Simulation summary

We ran HSE06 on r²SCAN geometries on Ni_i at the interstitial-type Frank partial in silicon (Si) [Fd-3m] (Burgers vector 1/3⟨111⟩, line along ⟨110⟩, fault plane (111), core structure: 5/7 ring, with every atom fourfold, one defect per 15.4 Å of line) (remark: the same calculation in r2SCAN missed its lab check) and found that its binding energy to the dislocation (positive = attractive) at a Fermi level 0.19 eV above the VBM is 0.71 eV and its binding energy to the dislocation (positive = attractive) at a Fermi level 0.8 eV above the VBM is 0.71 eV.